Simulation summary

VCu3 (Pm-3m) | SOGGA | density of states within about 0.2 eV of the Fermi level: 0.685 states/eV per atom | mean Fermi velocity: 3.340 10⁵ m/s | spin polarisation near the Fermi level: -14.76 % | elastic constant C11: 193.1 GPa | elastic constant C12: 139.6 GPa | elastic constant C44: 85.88 GPa
Co₄In₃Zn (P4/mmm, No. 123) | r²SCAN+rVV10 | density of states within about 0.2 eV of the Fermi level: 0.538 states/eV per atom
AgCo₃Ru (R3m, No. 160), at p = 4 GPa | DFT (PBEsol) | density of states within about 0.2 eV of the Fermi level: 1.155 states/eV per atom | spin polarisation near the Fermi level: -33.98 % | largest spin moment on one atom: 1.673 μB
CaNi₃Si₂ (P6/mmm, No. 191) | r²SCAN+rVV10 | density of states within about 0.2 eV of the Fermi level: 0.597 states/eV per atom
GeInP (P6₃mc, No. 186) | PBEsol+SOC | density of states within about 0.2 eV of the Fermi level: 0.393 states/eV per atom
Bi₄S₂Se (R-3m, No. 166) | rVV10 | density of states within about 0.2 eV of the Fermi level: 0.183 states/eV per atom
AuZn₂ (Immm, No. 71) | optB88-vdW (remark: doubtful: it relaxed to a cell whose proportions differ from the given one's by over 8%) | density of states within about 0.2 eV of the Fermi level: 0.252 states/eV per atom | mean Fermi velocity: 12.32 10⁵ m/s | shear modulus (Hill average): 26.29 GPa | Young's modulus (Hill average): 73.61 GPa | Poisson's ratio (Hill average): 0.400 | longitudinal speed of sound in a polycrystal: 3.636 km/s
tantalum disulfide, 2D sheet, -1.2% in-plane uniaxial strain perpendicular to the shortest lattice vector | WC | density of states within about 0.2 eV of the Fermi level: 0.766 states/eV per atom
Al₄CoCu₂ (C2/m, No. 12), +2% biaxial strain parallel to (001) | DFT (PBEsol) | density of states within about 0.2 eV of the Fermi level: 0.527 states/eV per atom | energy relative to the unstrained cell: 5.278 meV/atom | mean in-plane stress, positive in tension: 2.733 GPa
Co₂Ga₂HfIr₂Ti (P-4m2, No. 115), same cell size and shape as HfMnIr₂Co₂Ga₂ | hybrid DFT (HSE06) | density of states within about 0.2 eV of the Fermi level: 0.206 states/eV per atom | spin polarisation near the Fermi level: 99.01 % | largest spin moment on one atom: 1.527 μB
MgCu3S2Se2 (R3m) | DFT (r2SCAN) | density of states within about 0.2 eV of the Fermi level: 0.688 states/eV per atom
BiCdGaSe (R3m, No. 160) | hybrid DFT (HSE06) | density of states within about 0.2 eV of the Fermi level: 0.018 states/eV per atom
MnP-type zirconium monotelluride (Pnma, No. 62), strained +4.5% in shear between [010] and [001] | OFR2 | density of states within about 0.2 eV of the Fermi level: 0.413 states/eV per atom | energy relative to the unstrained cell: 7.512 meV/atom | shear stress: 2.199 GPa
ThSi2-type YSi2 (I41/amd), +1% biaxial strain in the (110) plane | DFT (r2SCAN) | density of states within about 0.2 eV of the Fermi level: 0.399 states/eV per atom | energy relative to the unstrained cell: 2.001 meV/atom | mean in-plane stress, positive in tension: 1.665 GPa
TiRh2Al (Fm-3m) | rVV10 | density of states within about 0.2 eV of the Fermi level: 0.885 states/eV per atom | mean Fermi velocity: 2.452 10⁵ m/s | elastic constant C11: 179.8 GPa | elastic constant C12: 197.3 GPa | elastic constant C44: 91.05 GPa
AsPbRh₂ (Pmc2₁, No. 26) | r²SCAN+SOC | density of states within about 0.2 eV of the Fermi level: 0.303 states/eV per atom
La2Rh3Al (R-3m) | M06-SX | density of states within about 0.2 eV of the Fermi level: 0.211 states/eV per atom
GeIr₂Ti (Fm-3m, No. 225) | DFT (r2SCAN) | density of states within about 0.2 eV of the Fermi level: 1.562 states/eV per atom | mean Fermi velocity: 2.018 10⁵ m/s
CoPd₃ (P6₃/mmc, No. 194) | DFT (r2SCAN) | density of states within about 0.2 eV of the Fermi level: 1.077 states/eV per atom | spin polarisation near the Fermi level: -74.03 % | largest spin moment on one atom: 2.306 μB [measured: CoPd3 (phase not stated): ordered moment = 2 μB (for Co, neutron diffraction)]
ordered InAs₀.₂Sb₀.₈ (R3m, No. 160), +4.5% biaxial strain parallel to (0001) | optB88-vdW | density of states within about 0.2 eV of the Fermi level: 0.105 states/eV per atom | energy relative to the unstrained cell: 31.89 meV/atom | mean in-plane stress, positive in tension: 2.953 GPa
Si2Ge (P63/mmc), on the lattice of Ni2Ge | DFT (r2SCAN) | density of states within about 0.2 eV of the Fermi level: 0.374 states/eV per atom
S₂SbSnY₄ (P2/m, No. 10), -0.8% biaxial strain parallel to (010) | DFT (r2SCAN) | density of states within about 0.2 eV of the Fermi level: 0.281 states/eV per atom | energy relative to the unstrained cell: 1.336 meV/atom | mean in-plane stress, positive in tension: -1.103 GPa
IrMnRuTi (P4₂/mmc, No. 131) | MS1 | density of states within about 0.2 eV of the Fermi level: 0.381 states/eV per atom | spin polarisation near the Fermi level: 68.25 % | largest spin moment on one atom: 3.617 μB
Ti2WAl3 (Cmmm) | LAK | density of states within about 0.2 eV of the Fermi level: 0.636 states/eV per atom
HfAgCuAl (F-43m) | DFT (LDA) | density of states within about 0.2 eV of the Fermi level: 0.316 states/eV per atom | mean Fermi velocity: 7.389 10⁵ m/s
Ir₇Sb (Fm-3m, No. 225), same cell size and shape as Pt₇Sb | LDA (VWN) | density of states within about 0.2 eV of the Fermi level: 0.852 states/eV per atom
Se₂SnTe₂V (P2/m, No. 10) | MGGAC (remark: not the ground state) | density of states within about 0.2 eV of the Fermi level: 0.364 states/eV per atom | spin polarisation near the Fermi level: 1.73 % | largest spin moment on one atom: 1.713 μB
Br₆MoTl (Fm-3m, No. 225) | DFT (LDA) | density of states within about 0.2 eV of the Fermi level: 0.948 states/eV per atom | spin polarisation near the Fermi level: 94.85 % | largest spin moment on one atom: 0.759 μB
Y6In2CN (P4/mmm) | hybrid DFT (HSE06) | density of states within about 0.2 eV of the Fermi level: 0.258 states/eV per atom
Co₃MoW₂ (Pmm2, No. 25), at p = 1.5 GPa | DFT (PBEsol) | density of states within about 0.2 eV of the Fermi level: 1.123 states/eV per atom
W2TiS2Se2Te2 (P3m1) | r²SCAN+D3(BJ) | density of states within about 0.2 eV of the Fermi level: 0.311 states/eV per atom | spin polarisation near the Fermi level: 42.33 % | largest spin moment on one atom: 0.844 μB
tetragonal yttrium dicarbide, +1% [110] uniaxial strain | TM | density of states within about 0.2 eV of the Fermi level: 0.259 states/eV per atom | mean Fermi velocity: 9.179 10⁵ m/s